First-principles data

Within r2SCAN, a S-on-Br substitution in monoclinic Tl5F3Br2 (C2/m) (16.7% S doping) is found to have a net spin magnetisation per cell of 0.999 μB and a max. atomic spin moment m_s of 0.308 μB.

An Y-on-Ba substitution in monoclinic BaZrAs2O8 (C2/m) (substitution level 1/4) was studied in PBEsol (remark: doubtful), where its net spin magnetisation per cell equals 0.331 μB and its max. atomic spin moment m_s equals 0.025 μB.

Within TM, a Zn-on-Si substitution in tetragonal Ba3SiO5 (I4/mcm) (substitution level 1/4) is found to have a net spin magnetisation per cell of 2 μB and a max. atomic spin moment m_s of 0.214 μB.

Within PBEsol, an Ir-on-Ta substitution in orthorhombic Ta2O5 (Cmmm) (substitution level 1/8) (remark: doubtful: the moment doesn't fit the electron count, so bands are partly filled on this k-mesh) is found to have a net spin magnetisation per cell of 1.778 μB and a max. atomic spin moment m_s of 0.670 μB.